First-principles data

Ge4SSe3 (space group P21/m), sheet, 2 layers / DFT-LDA / electron affinity 3.9 eV
rocksalt gallium(III) nitride (space group Fm3̄m), point defect Mo_{Ga}, 1/27 substitution / HSE06 hybrid DFT / calculated energy separation between the highest filled and lowest empty states 1.033 eV / total spin moment per cell 3 Bohr magnetons / maximum site-projected spin moment 1.929 Bohr magnetons
AlIn₃Cd₂O₈ (space group R3̄m), point defect Pb_{In}, 1/6 substitution / r2SCAN meta-GGA / ΔE_sub 2.8 eV
Cu₅Co₆Ru (space group Pm), neutral point defect V_{Cu} (next to 4 Co and 8 Cu), 48-site supercell, all Δμ = 0 relative to the elemental phases / PET-OMat-S (machine-learned potential) / E_form 1.2 eV
(100) Sc₂La₂Ge₂N surface (space group I4/mmm), film thickness 8.7 Å / HSE06 hybrid DFT / workfunction 2.8 eV
Cu3Sn (space group Pm-3m), (111) surface, 8.8 Å film / SevenNet-l3i5 (machine-learned potential) / specific surface energy 0.7 J/m^2
Cd3Zn2SeTe4 (space group Imm2), (010) surface, 4.4 Å film / r2SCAN meta-GGA / calculated energy band gap 1.9 eV
HfCrAlC (space group P-6m2), neutral Hf vacancy, 32-atom cell, from the pure elements / PET-OMat-S (machine-learned potential) / E_form 4.1 eV
BiTiHf (space group Pnma), neutral point defect V_{Bi}, 24-site supercell, all Δμ = 0 relative to the elemental phases / HSE06 hybrid DFT (remark: doubtful: it includes the strain energy of another functional's geometry) / E_form 2.6 eV
(112̄0) CoIr surface (space group P6̄m2), film thickness 7.9 Å / PBEsol+DMFT / largest paramagnetic-state d-shell local moment at long times 1.564 Bohr magnetons / largest instantaneous d-shell magnetic moment 1.897 Bohr magnetons / quasiparticle mass enhancement factor m*/mb 2.967
GaInPdBa (space group R3m) / HSE06 hybrid DFT / calculated energy band gap 0.0 eV
Ni₂CoV₂Si₄ (space group P3m1) / r2SCAN+rVV10 / electronic density of states near the Fermi level (within about 0.2 eV) 0.396 states/eV per atom / spin polarization near the Fermi level 55.06 % / maximum site-projected spin moment 0.734 Bohr magnetons
Cd5HgSe6 (space group P31m), Zn substituting for Cd (site 2 of 2), 1 in 15 / HSE12 / calculated largest energy gap near the Fermi level 1.757 eV / calculated energy separation between the highest filled and lowest empty states 1.757 eV
(001) Ir₄BaGe₆ surface (space group I4̄2m), film thickness 13.4 Å / HSE12 / electronic density of states near the Fermi level (within about 0.2 eV) 0.178 states/eV per atom
Sn4Ge5Si7 (space group Cm), Pb substituting for Si (site 1 of 7), 1 in 14 / r2SCAN meta-GGA / ΔE_sub 0.8 eV
Ir₂Lu₅ (space group C2/c) / HSE06 hybrid DFT (remark: doubtful: it includes the strain energy of another functional's geometry) / formation energy -0.8 eV per atom
Al₅In (space group P4/mmm) / HSE06 hybrid DFT (remark: doubtful: it includes the strain energy of another functional's geometry) / formation energy 0.1 eV per atom
YCu2Si2 (space group Fmmm) / r2SCAN meta-GGA / lattice parameter a 5.602 Å / b-axis length 5.607 Å / unit-cell edge length c 9.918 Å / calculated density 5.803 g/cm³ / average nearest-neighbor distance 2.497 Å / average distance from Y to its 16 nearest neighbors 3.106 Å
Cd2MgZn3O6 (space group Cm) / SCAN+rVV10 (remark: doubtful: it includes the strain energy of another functional's geometry) / enthalpy of mixing ΔH_mix from the P21 end members CdZn₂O₃ and CdMg₂O₃ -0.461 meV atom⁻¹
MgHf2Ni4Al (space group P-3m1), (10-10) surface, 3.6 Å film / N12 (remark: doubtful: it includes the strain energy of another functional's geometry) / specific surface energy 2.5 J/m^2
Li₂HfCl₆ (lithium hexachlorohafnate), point defect Br_{Cl} in a sheet, 1/24 substitution / DFT (PBEsol) / ΔE_sub 0.4 eV
Sc2S3 (space group Fddd), Ni substituting for Sc (site 2 of 2), 1 in 16 / HSE06 hybrid DFT / calculated largest energy gap near the Fermi level 1.227 eV / calculated energy separation between the highest filled and lowest empty states 0.357 eV / total spin moment per cell 1 Bohr magnetons / maximum site-projected spin moment 1.244 Bohr magnetons; vs experiment: undoped Sc2S3 (Fddd): band gap = 2.78 eV
Ba2AuCu (space group Amm2), (010) surface, 11.3 Å film / DFT (PBEsol) / specific surface energy 0.6 J/m^2
Rh₅W (space group P6̄2m), neutral point defect V_{W}, 36-atom cell, W-rich growth conditions / HSE06 hybrid DFT (remark: doubtful: it includes the strain energy of another functional's geometry) / E_form 4.0 eV
NaGaBr₄ (sodium tetrabromogallate) (space group Pnma), point defect Te_{Br} (site 1 of 3), 1/16 substitution / DFT (PBEsol) / total spin moment per cell 1 Bohr magnetons / maximum site-projected spin moment 0.435 Bohr magnetons
(010) Ag₂K₂GeSe₄ surface (space group Fddd), film thickness 6.8 Å / DFT (PBEsol) / VBM depth below vacuum 4.9 eV
LuScO₃ (lutetium scandium oxide) (space group P6₃/mmc) / HSE06 hybrid DFT / formation energy -3.7 eV per atom
antiferroelectric lead zirconium oxide / r2SCAN meta-GGA / lattice parameter a 5.916 Å / b-axis length 11.83 Å / unit-cell edge length c 8.221 Å; vs experiment: a = 4.13 Å (distorted perovskite, pseudocubic subcell; superstructure cell is 3 times this, on the paper's own axes)
AlBrI2 (space group Cm), neutral Al interstitial, 36-atom cell, from the pure elements / PBEsol+D3 (remark: doubtful: it includes the strain energy of another functional's geometry) / E_form 2.3 eV
Al₆GaYN₈ (space group P4̄2m) / OFR2 / calculated largest energy gap near the Fermi level 2.804 eV / calculated energy separation between the highest filled and lowest empty states 2.804 eV
AuCoHf₂ (space group P2₁/m) / DFT (PBEsol) / electronic density of states near the Fermi level (within about 0.2 eV) 0.574 states/eV per atom
(110) Pd₂TiZr surface (space group P4/mmm), film thickness 10.8 Å / DFT (PBEsol) / workfunction 3.9 eV